Calculations on zinc silicon diphosphide in Pna21 with PET-MAD-S 1.6 (machine-learned potential) yield a V/N of 19.0 Å^3/atom.
Calculations on Au4HfSi in Cmmm with PBEsol yield a min. optical phonon freq. at Γ (imag. as negative) of -41.81 1/cm.
Calculations on Pt3Y2Ca in P4/mmm (lattice fixed to that of CaSc2Pt3) with HSE06 yield a theoretical band gap Eg of 0.00 eV.
With PBEsol, we obtain for Ca2SeF2 in I4/mmm a low-frequency dielectric constant of 15.5.
With PBEsol+SOC, we obtain for La2Cu2GeSn in P-6m2 (remark: doubtful: the average over energy may be far from the value at the Fermi level itself, and can even change the other way) an electronic DOS in a window of about ±0.2 eV centered on the Fermi energy of 0.396 states/eV per atom.
Calculations on ZrYB4 in P6/mmm with PBEsol yield a resistivity ρ at 300 K of 8.4 micro-ohm cm.
Calculations on TaCr2SiC4 in P3m1 (at 4.5 GPa) with r²SCAN yield a min. optical phonon freq. at Γ (imag. as negative) of 85.89 1/cm.
Calculations on AlB3P4 in R3m with TM yield an electronic DOS in a window of about ±0.2 eV centered on the Fermi energy of 0.060 states/eV per atom.